{"formula": "PbTe4Y2", "sg": "C2/m, monoclinic", "case": "(001) surface, film 6.8 angstroms in thickness", "xc": "PBEsol", "surface energy γ [J m-2]": 0.55}
{"formula": "strontium stannate", "sg": "R-3c, rhombohedral", "case": "(11-20) surface, film 11.5 angstroms in thickness", "xc": "r2SCAN", "surface energy γ [J m-2]": 1.37}
{"formula": "CaClCs2I3", "sg": "Immm, orthorhombic", "case": "(010) surface, film 6.0 angstroms in thickness", "xc": "HSE06", "surface energy γ [J m-2]": 0.10}
{"formula": "AsBeHSr", "sg": "P3m1, trigonal", "case": "(11-20) surface, film 4.0 angstroms in thickness", "xc": "r2SCAN+D3(BJ)", "surface energy γ [J m-2]": 0.94}